Within DFT-r2SCAN, BeCsF$_6$Y in P2$_1$/m is found to have an electron density of states mass of 0.93 m_e, an effective density of conduction states at 300 K of 2.3e+19 per cm³, a distance to the next conduction band of 0.25 eV, a hole mass of 15 m_e, a hole density of states mass of 17 m_e and an effective density of valence states at 300 K of 1.8e+21 per cm³.
Within r²SCAN+rVV10, C$_{10}$H$_{11}$ClO$_2$ in P$\bar{1}$ is found to have an electron density of states mass of 4.8 m_e, an effective density of conduction states at 300 K of 2.6e+20 per cm³, a distance to the next conduction band of 0.39 eV, a hole mass of 21 m_e, a hole density of states mass of 15 m_e and an effective density of valence states at 300 K of 1.4e+21 per cm³.
Within r²SCAN+U, CrO$_6$TeTm in P$\bar{3}$1c is found to have an electron density of states mass of 0.81 m_e, an effective density of conduction states at 300 K of 1.8e+19 per cm³, a distance to the next conduction band of its spin of 0.06 eV, a hole mass of 4.3 m_e, a hole density of states mass of 5.3 m_e and an effective density of valence states at 300 K of 3.1e+20 per cm³.
Within r²SCAN+U, BrCeCl$_2$ in P2$_1$/m is found to have an electron density of states mass of 34 m_e, an effective density of conduction states at 300 K of 5e+21 per cm³, a distance to the next conduction band of its spin of 0.00 eV, a distance to the conduction bottom of the other spin of 0.88 eV, a hole mass of 36 m_e and a hole density of states mass of 19 m_e.
Within r²SCAN+rVV10, C3H10Cl2N2Pd in Pbcm is found to have an electron density of states mass of 2.5 m_e, an effective density of conduction states at 300 K of 1e+20 per cm³, a distance to the next conduction band of 0.00 eV, a hole mass of 1.5 m_e, a hole density of states mass of 4.9 m_e and an effective density of valence states at 300 K of 2.7e+20 per cm³.
Within r²SCAN+rVV10, AuS2Cl2 in P-1 is found to have an electron density of states mass of 3.7 m_e, an effective density of conduction states at 300 K of 1.8e+20 per cm³, a distance to the next conduction band of 0.13 eV, a hole mass of 0.84 m_e, a hole density of states mass of 1.4 m_e and an effective density of valence states at 300 K of 4.4e+19 per cm³.
Cs$_3$Mo$_3$NdO$_{12}$ in Pnma was studied in DFT-r2SCAN, where its electron density of states mass equals 7.3 m_e, its effective density of conduction states at 300 K equals 5e+20 per cm³, its distance to the next conduction band equals 0.00 eV, its hole mass equals 17 m_e, its hole density of states mass equals 10 m_e and its effective density of valence states at 300 K equals 8.1e+20 per cm³.
Within DFT-r2SCAN, InO$_3$Si in P$\bar{3}$1m is found to have an electron density of states mass of 0.40 m_e, an effective density of conduction states at 300 K of 6.4e+18 per cm³, a distance to the next conduction band of 2.67 eV, a hole mass of 0.67 m_e, a hole density of states mass of 1.3 m_e and an effective density of valence states at 300 K of 3.6e+19 per cm³.